DFT results

Crystal & Space group & Case & Method & Remark & Result \\
\hline
polar orthorhombic hafnium oxide & Pca2$_{1}$, no. 29 & Zr$_{\mathrm{Hf}}$–Si$_{\mathrm{Hf}}$ pair, charge state +1, total spin 1/2, approximate point group C1 & DD-PBE0 on HSE06 geometries & the electron may be partly the host's own & total spin-up minus spin-down population of the Hf atoms -0.01 electrons; total spin-up minus spin-down population of the O atoms 1.02 electrons; total spin-up minus spin-down population of the Si atoms -0.01 electrons; total spin-up minus spin-down population of the Zr atoms 0.00 electrons \\
alpha-quartz SiO2 & P3221 & Mg on Si's site next to interstitial Li, in its lowest form at each charge & DD-r2SCAN & the spin is unsure; not checked against measurements & (0/+) thermodynamic transition level above the valence band edge 2.93 eV; pressure coefficient of the (+1/0) charge transition level with respect to the valence band edge 26 meV/GPa; pressure coefficient of the depth of the (+1/0) charge transition level below the conduction band edge 103 meV/GPa \\
bare (010) surface of β-Ga$_{2}$O$_{3}$ & - & etch step *OH + *OH → *O + H2O(g) (H2O forming from OH and a neighbouring OH; once the site has reacted with 2 HCl), 1.37 nm² supercell & HSE06-D3(BJ)//r2SCAN+rVV10 & not checked against measurements; includes a rearrangement after desorption; the surface is metastable, as it has a lower form & energy required to desorb the volatile reaction product 1.38 eV \\
surface reaction HCOOH_ads → COOH_ads + H_ads on Mo(321) with 9.0 × 10¹⁴ cm⁻² of preadsorbed CO & - & 1.11 nm² surface supercell & harmonic transition-state theory on r2SCAN+rVV10//rev-vdW-DF2 & the same calculation in rev-vdW-DF2 missed its lab check on clean surfaces' barriers; the layer has a lower arrangement that the search missed; the layer rearranges into a higher form than its reference, and a lower one may exist; the search may have missed a lower arrangement of the layer; any barrier to entering the layer is left out & log10(s$_{r}$) at 300 °C, with s$_{r}$ the reactive sticking coefficient without blocking by the layer 0.0 \\
alpha-alumina & R$\bar{3}$c, no. 167 & Zn$_{\mathrm{Al}}$–Mg$_{\mathrm{Al}}$ pair, charge 0, spin 1, about C1 symmetry, nucleus: O with 2 Al at 1.84 to 1.94 Å, 1 Zn at 1.93 Å and 1 Mg at 2.06 Å, 2.92 Å from the atom with the most spin & DD-PBE0 on HSE06 geometries & - & ¹⁷O isotropic hyperfine coupling constant -16.2 MHz; electron–nuclear dipolar coupling constant T for ¹⁷O (A∥ = A$_{iso}$ + 2T) -32.3 MHz; electric quadrupole interaction constant eQV_zz/h of O-17 -9.02 MHz; N↑ − N↓ in the atom's Voronoi cell 0.394 electrons \\
cubic iridium & Fm$\bar{3}$m, no. 225 & freestanding 3.11-nm-thick (111)-oriented thin film, 14-layer slab at 300 K, current in the [10$\bar{1}$] direction, from site projections within atomic spheres & r2SCAN & - & G$_{surf}$/G$_{total}$ (ballistic, surface states having over 75% of their weight within 5 Å of the surface) 3 % \\
β-silicon nitride & P6$_{3}$/m, no. 176 & O$_{\mathrm{i}}$–Hf$_{\mathrm{Si}}$ pair, charge -1, spin 1/2, about C1 symmetry, nucleus: O with 1 Si at 1.79 Å, 1 Hf at 2.04 Å and 1 N at 2.06 Å, part of the defect and with the most spin & r2SCAN on HSE06 geometries & this charge is never the stable one; in a test radical the isotropic part was over 25% off the all-electron value & ¹⁷O isotropic hyperfine coupling constant -64.2 MHz; electron–nuclear dipolar coupling constant T for ¹⁷O (A∥ = A$_{iso}$ + 2T) -77.2 MHz \\
ordered Hf$_{0.5}$Zr$_{0.5}$O$_{2}$ & Pc, no. 7 & Va$_{\mathrm{O}}$–W$_{\mathrm{Hf}}$ pair, polar orthorhombic phase, Hf and Zr in alternate (001) planes, charge +3, spin 1/2, on the O site with 2 Hf and 2 Zr at a mean 2.19 Å, about C1 symmetry, nucleus: Hf with 7 O at 1.98 to 2.83 Å, 3.96 Å from the atom with the most spin & HSE06 & hardly checked against measurements for such a metal; the isotropic part lacks core polarization & isotropic hyperfine coupling constant of ¹⁷⁷Hf 4.88 MHz; ¹⁷⁷Hf anisotropic hyperfine parameter b (A∥ = a + 2b) 0.47 MHz \\
tetragonal molybdenum disilicide & I4/mmm, no. 139 & O bound to the Mo vacancy, oxygen with 3 Si in its first coordination shell & RPBE on rescaled r2SCAN geometries & not checked against measurements & interstitial O–vacancy binding energy without zero-point correction (positive = attractive) 3.09 eV; O–vacancy binding energy (relative to interstitial O, positive for attraction, with r2SCAN ZPE correction) 3.11 eV \\
dissociation of adsorbed AlCl3 into AlCl2* and Cl* on Al-terminated RuAl(100) bearing 1.9 PF3 per nm² & - & 1.07 nm² cell & rev-vdW-DF2 & - & stretched Al-Cl bond length in the TS geometry (bond breaking) 3.25 Å; magnitude of the imaginary frequency at the transition state in the rigid-slab approximation 58 cm-1; net Bader charge of the adsorbate at the transition state -0.46 e; ΔE$_{ZPE}$‡ for the forward reaction -0.01 eV \\
clean Rh(111) surface & - & band of the C-H stretch of CH3 bonded to two Rh (the higher in wavenumber of 2 such; one mode per cell) at the reacting site after the step AlMe3 → AlMe2* + Me*, 1.0 nm² supercell & rev-vdW-DF2 & the product may have lower forms & average length of the stretching bonds 1.104 Å \\
additional S atom in a-TaN & - & in one cell, at the highest saddle of the easiest endless path, with nearby atoms N 1.65, Ta 2.42, Ta 2.59, Ta 2.60, Ta 2.67, Ta 2.86, Ta 3.05, Ta 3.07 Å away & r2SCAN & a learned potential made the glass & QTAIM charge on S -0.30 e; approximate partial molar volume of sulfur (per atom) 11.6 Å^3; maximum host-atom displacement (N atom) 2.15 Å \\
bare Ge(100), with buckled dimers (p(2×2)) & - & C atom (bonded to 3 H and N; one of 8 alike) of intact adsorbed Sn(NMe2)4, coverage 0.78 per nm² & r2SCAN ΔSCF on r2SCAN+rVV10 geometries & not checked against measurements; at best metastable, as a reacted form is lower & C 1s XPS binding energy shift due to initial-state effects, relative to C attached to 3 H and N in tetrakis(dimethylamino)tin (TDMASn) vapor 1.52 eV \\
hydroxylated monoclinic ZrO$_{2}$ ($\bar{1}$11) facet with 4.5 μ-OH groups per nm² & - & C atom (bonded to H and 2 N; C-N 1.33 to 1.35 Å) of intact adsorbed 1,2,4-triazole, coverage 0.75 × 10¹⁴ cm⁻² & HSE06 ΔSCF on r2SCAN+rVV10 geometries & its lab check passed, but had no case like this & C 1s core-level binding energy (CLBE, from the surface's pre-adsorption vacuum level, aligned to one measured peak) 291.45 eV \\